Computed values

[PBE0-D3(BJ)/SMD//B3LYP-D4] oxidation of SiHF2-SiH3 (a cluster analogue of silicon) at its Si-Si linkage by H2O2 plus HF in aqueous media, 3 more explicit waters, c(etchant) = 1 mol/L, etchant preassembled, oxidation in multiple steps (remark: this method missed its lab check): relative Gibbs energy of the pre-reactive complex (25 °C, separated reactants as zero) = 25.4 kJ mol⁻¹, ΔG(INT) vs. separated reactants (adduct, 25 °C) = 33.6 kJ mol⁻¹, relative Gibbs energy of transition state 2 (separated reactants = 0), formation of 2 Si–O bonds, cleavage of Si–Si and O–O, 25 °C = 48.3 kJ mol⁻¹, Gibbs free energy of the product complex relative to the separated reactants at 25 °C = -525.7 kJ mol⁻¹
[HSE06] low quartz (SiO2), copper-gallium pair (Cu_{i}–Ga_{Si}), charge +1, spin 1/2, about C1 symmetry, nucleus: Si with 4 O at 1.59 to 1.64 Å, 2.82 Å from the atom with the most spin (remark: the isotropic part lacks core polarization): ²⁹Si HFC Axx (principal value of smallest magnitude) = 1.07 MHz, median-magnitude eigenvalue of A(²⁹Si) = 2.19 MHz, silicon-29 hyperfine interaction along the principal axis of strongest coupling = 3.32 MHz